With r2SCAN meta-GGA, we obtain for CaZrNb2O8 (I-4m2) (+4.5% shear strain between [110] and [001]) an onset of strong absorption (10 per μm) of 4.733 eV, a reflectance at 589 nm of 13.53 %, a refractive index at 589 nm of 2.163, an extinction coefficient at 589 nm of 0.000, a refractive index at 193 nm of 2.486 and an extinction coefficient at 193 nm of 1.099.
Calculations on wurtzite-stannite copper zinc silicon selenide with DFT-LDA yield an onset of strong absorption (10 per μm) of 2.154 eV, a reflectance at 589 nm of 32.25 %, a refractive index at 589 nm of 3.574, an extinction coefficient at 589 nm of 0.424, a refractive index at 193 nm of 1.917 and an extinction coefficient at 193 nm of 2.062.